Calculated properties

* atomic Ir adsorbed on Ir(211) precovered with 7.3 CO per nm², 1.09 nm² cell: rev-vdW-DF2 (remark: the layer has a lower arrangement that the search missed) shortest bond from adsorbate Ir to surface Ir 2.54 Å